formula & symmetry & functional & remark & result \\
\hline
As$_2$O$_9$Si$_3$ & I$\bar{4}$3m & DFT (r2SCAN) & - & electronic permittivity by r2SCAN 2.89 \\
(123) Ce$_7$O$_{24}$Pa$_2$Pt$_2$Y$_2$ surface & Immm & DFT (r2SCAN) & with the H2O split & adsorption energy of H2O on a metal or metalloid ion -1.87 eV; adsorption energy of H2O on a metal or metalloid ion less that of NH3 0.51 eV \\
(311) As$_4$CaEu$_2$ surface & Fdd2 & DFT (r2SCAN) & on the As side of (311), N next to Ca and Eu, H to As and Ca & barrier to splitting adsorbed NH3 in r2SCAN 1.06 eV; barrier to splitting gaseous NH3 in r2SCAN 0.09 eV; transition-state energy for splitting NH3 in r2SCAN 0.09 eV \\
KCu3O4 & Pm-3n & r2SCAN+U+rVV10 & - & formation energy -0.70 eV/atom \\